Compound, System, Functional, Remark, Initial-state contribution to the O 1s binding energy shift from the average over O atoms in the defect-free film [eV], Defect-induced initial-state shift in the O 1s binding energy of the same atom [eV]
a-InGaZnO₄ at a low density of 5.24 g/cm³, "O atom (bonded to 1 Ga and 3 Zn; 3.46 Å from the defect) at interstitial H (charge -1; as a hydroxyl; nearest metals Ga at 2.5 Å, In at 2.8 Å, Zn at 3.1 Å, Ga at 3.2 Å and Zn at 5.4 Å)", r²SCAN, "not checked against measurements; a learned potential made the glass; it may ionize in a larger cell; metals trap two of the electrons, and in HSE06 such forms are almost never as stable as charge +1; includes a lasting rearrangement of the glass; without the cell's charged background, about 0.2 eV higher per unit of positive charge; with the core hole its sign may differ", 0.69, 0.10